| formula | symmetry | system | method | remark | result |
|---|---|---|---|---|---|
| alpha-quartz silica | P3_221 | boron–carbon defect pair (B_Si–C_O), in its lowest form at each charge | HSE06 | not checked against measurements | relaxation volume (charge 0) -18.7 Å³ |
| O interstitial in low-density amorphous InGaZnO4 (4.75 g/cm³) | - | at a site where it rests at charge 0 as a peroxide ion, with O bonded to Ga at 1.94 Å, Zn at 2.21 Å, and O bonded to Ga at 2.05 Å, In at 2.21 Å | HSE06 (relaxed in HSE06) | a learned potential made the glass; not checked against measurements, and a related check on crystals missed; one site in one model; includes a lasting rearrangement of the glass | effective correlation energy U -0.21 eV |
| amorphous Ga-Zn oxide (Ga:Zn = 5:1) | - | Ga atom (bonded to 5 O; 3.43 Å from the defect) at interstitial H (charge +1; as a hydroxyl; nearest metals Ga at 2.5 Å, Zn at 2.6 Å, Ga at 2.8 Å, Ga at 3.4 Å and Zn at 3.5 Å) | r²SCAN | not checked against measurements; a learned potential made the glass; includes a lasting rearrangement of the glass; without the cell's charged background, about 0.2 eV higher per unit of positive charge; with the core hole its sign may differ | initial-state Ga 1s binding-energy shift (relative to its element's mean in the defect-free film) -0.13 eV; initial-state Ga 1s binding-energy shift (relative to the same atom without the defect) 0.10 eV |
| third transition state in the aqueous cleavage of the Ta-O bond of TaO(OH)2-OTaO(OH)2 (a cluster model of Ta2O5) by NH2OH (by its O) | - | 3 further explicit waters, etchant at 1 mol/L, a path on which the metal first binds the new group; at this point: Ta-O breaks | B3LYP-D4/C-PCM | - | Ta-O distance (bond to the leaving group) 3.188 Å; magnitude of the imaginary frequency 70 cm-1 |